DFT results

bare TiN(100) surface, ordered monolayer of the alcohol C12H26O (R-OH → RO* + ½ H2, R = dodecyl), 4.48 molecules/nm², 2 per cell by rev-vdW-DF2 (remark: this kind of calculation missed its lab check; such changes were mostly too negative) -> change in work function after coating (Δφ) 0.09 eV